DFT results

Formula & Symmetry & Method & Remark & Mixing energy relative to GaScN2 and GaScP2 in the P4/mmm structure [meV/atom] \\
\hline
Ga2Sc2P3N & I4/mmm & MACE-MPA-0 (machine-learned potential) & doubtful: the cell and its end members may not have kept one structure & 54.18 \\